Calculated properties

Task: estimate the PBEsol+DMFT result for orthorhombic Ti-W-Mo-Co compound TiWMoCo in No. 44.
Answer: largest paramagnetic-state d-shell local moment at long times 0.468 μ_B, max. d-shell μ_inst 1.728 μ_B and m*/m_band 1.414